Simulation summary

At the r2SCAN+rVV10 with HSE06 band edges level, a nitrogen-for-sulfur substitution in cubic rubidium protactinium sulfide (RbPaS3) [Pm-3m] shows a unpaired electrons (charge +2) of 1, a unpaired electrons (charge +1) of 0.00 and a unpaired electrons (charge -1) of 0.00. At the r2SCAN+rVV10 with HSE06 band edges level, an oxygen-for-bromine substitution in rhombohedral IrTe6Br3 [R-3c] (remark: further charges may be stable) shows a unpaired electrons (charge 0) of 1 and a unpaired electrons (charge -1) of 0.00. According to r2SCAN with HSE06 band edges, N vacancy in c-Zr3N4 [I-43d] (remark: further charges may be stable) has a unpaired electrons (charge +3) of 0.00, a unpaired electrons (charge +2) of 1 and a unpaired electrons (charge +1) of 0.00. At the r2SCAN+rVV10 with HSE06 band edges level, a chlorine-for-oxygen substitution in monoclinic C4H4BrN2NaO3 [C2/c] (8f site at (0.15, 0.36, 0.86)) shows a unpaired electrons (charge +1) of 0.00, a unpaired electrons (charge 0) of 1 and a unpaired electrons (charge -1) of 0.00.